First-principles data

When ordered Mg0.75Zn0.25O [P4/nmm, #129] ((001) in-plane biaxial strain of -2.25%) is calculated with DD-RSH-CAM, the calculated direct band gap is 7.127 eV. We ran PBEsol on InGa2P2As [I-4m2, #119] ((001) in-plane biaxial strain of +3.6%) and found that its calculated band-gap energy is 0.32 eV. When CaCdF4 [I4_1/amd, #141] (using the CaZnF4 cell parameters) is calculated with PBEsol (remark: without LO-TO splitting), the highest optical phonon frequency at Γ is 409 1/cm. We ran HSE06 on InAl5P3Sb3 [P3m1] and found that its bulk elastic modulus is 66 GPa.